{"formula": "Cl_i in a-In-Zn-O (In:Zn = 2:1)", "case": "at a site where it rests at charge -1 as a chloride ion, with Cl bonded to In at 2.60 Å, In at 2.81 Å, In at 2.86 Å, In at 2.86 Å, Fermi level at the conduction band minimum, against ½Cl2", "xc": "HSE06 hybrid DFT", "remark": "a learned potential made the glass; not checked against measurements; one site in one model", "ΔEf (charge -1) [eV]": -0.69}
{"formula": "alpha-quartz SiO2", "case": "Ge_Si-H_i associate, q = +1", "xc": "r2SCAN meta-GGA", "remark": "such values missed their lab check", "initial-state O 1s core-level binding energy shift relative to the pristine crystal for an atom 3.3 Å from the defect center [eV]": 0.87, "initial-state O 1s core-level shift (CLS) in binding energy vs. pristine bulk, mean over 2 atoms 3.4 Å from the defect centre [eV]": 1.23, "initial-state O 1s core-level binding energy shift relative to the pristine crystal for an atom 3.7 Å from the defect center [eV]": 0.82}